DFT (r2SCAN) predicts that an Al–F defect pair (Al_{Si}–F_{i}) in c-Si (charge 0, C1 symmetry) has a F–Si bond length at the defect (64-site supercell, single k-point) of 1.686 Å, an Al–F bond length at the defect (64-site supercell, single k-point) of 1.782 Å and a net spin magnetic moment of 0 μB. RPBE//rev-vdW-DF2 predicts that the reaction HCN* → CH* + N* on Al/Ni-terminated NiAl(110) has a forward barrier Ea,fwd, referenced to the adsorbed reactant of 1.31 eV and a transition-state energy referenced to the vapor-phase reactant of 0.90 eV. DFT (r2SCAN) gives Heusler Ni2ZnGe (remark: not checked against measurements) a (ħω_p)² of 48.5 eV². DFT (r2SCAN) gives a B–vacancy defect pair (B_{Si}–V_{O}) in low quartz (SiO2) (in its lowest form at each charge) (remark: not checked against measurements) a relaxation volume (charge state +1, electron reservoir at the VBM) of -8.2 Å3, a relaxation volume for q = +1, EF at the CBM of 6.7 Å3, a change in formation energy per unit tensile biaxial strain in the (001) plane for charge state +1 with the Fermi level at the valence band maximum of 26 meV/%, a dE_f/dε for uniaxial stress ∥ [100] (ε > 0 in tension, q = +1, EF = E_VBM, min. over orientations) of -34 meV/% and a max ∂E_form/∂ε for [100] uniaxial stress, tension positive, maximum taken over orientations, charge state q = +1, εF = VBM of 72 meV/%. DFT (r2SCAN) gives a Si dangling bond (backed by three N) with added H near the interface of SiO2 on Si3N4 (6.8 Å into the amorphous Si3N4 from interface 1) (remark: one site in one model; this method missed its lab check) a r(Si-H) at charge 0 of 1.459 Å, a harmonic Si-H stretch frequency at charge 0 of 2328 cm⁻¹, an anharmonic silicon-hydrogen stretching wavenumber, charge 0 of 2257 cm⁻¹, a harmonic Si–deuterium stretch wavenumber, q = 0 of 1675 cm⁻¹ and an anharmonic Si-deuterium stretching vibrational frequency in the 0 charge state of 1638 cm⁻¹. harmonic transition-state theory on optB88-vdW//rev-vdW-DF2 gives the reaction COH* → OH* + C* on Si-terminated TaSi2(10-12) (remark: the same calculation in rev-vdW-DF2 missed its lab check on barriers; the surface itself rearranges) a log10 of the reverse rate coefficient in s⁻¹ per surface site at 300 °C, for unit coverages of the reacting species of -1.6. LAK on r2SCAN geometries gives an O atom (bonded to 3 In at 2.14 to 2.18 Å) in amorphous InGaO_x (In/Ga = 3/1) (defect-free, quenched sample 2) (remark: such values missed their lab check; a learned potential made the glass; the sign means little, as η is near 1) a ¹⁷O quadrupole coupling C_Q (eQV_zz/h) of -3.46 MHz. r2SCAN+rVV10//rev-vdW-DF2 gives the reaction Al(CH3CH(CH2)CH3)(dmap)* → Al(dmap)* + CH3CH(CH2)CH3* on Al-terminated θ-CuAl2(001) (dmap: 1-dimethylamino-2-propoxide) (remark: the same calculation in rev-vdW-DF2 missed its lab check) a forward barrier Ea,fwd, referenced to the adsorbed reactant of 0.60 eV.